First-principles data

- Ga4NbO8 [C2/m]: r2SCAN magnetic moment per atom 0.0 μ_B/atom
- ScNiSn [P-62c, #190]: r2SCAN magnetic moment per atom 0.0 μ_B/atom
- CuPt<sub>2</sub>S<sub>4</sub> [I4<sub>1</sub>/amd, #141]: HSE06 magnetic moment per atom 0.1 μ_B/atom
- HfTa<sub>3</sub>C<sub>4</sub> [Pm-3m, #221]: LDA magnetic moment per atom 0.0 μ_B/atom
- Lu<sub>7</sub>Nb<sub>8</sub>MoC<sub>16</sub> [P-1, #2]: r2SCAN magnetic moment per atom 0.0 μ_B/atom
- Hf<sub>3</sub>HgC [Cmcm, #63]: r2SCAN magnetic moment per atom 0.0 μ_B/atom
- Sc3Ga5O12 [Cm]: r2SCAN magnetic moment per atom 0.0 μ_B/atom
- Ti<sub>4</sub>MoC<sub>5</sub> [I4/m, #87]: r2SCAN magnetic moment per atom 0.0 μ_B/atom
- Pd<sub>7</sub>In<sub>5</sub> [C2/m, #12]: r2SCAN magnetic moment per atom 0.0 μ_B/atom
- CaYBiSe<sub>4</sub> [Pnma, #62]: r2SCAN+rVV10 magnetic moment per atom 0.0 μ_B/atom
- Zn(BF4)F [C2/c]: r2SCAN magnetic moment per atom 0.0 μ_B/atom
- Rb<sub>2</sub>VO<sub>3</sub> [Cmcm, #63]: r2SCAN+U (remark: the magnetic order is undecided) magnetic moment per atom 0.2 μ_B/atom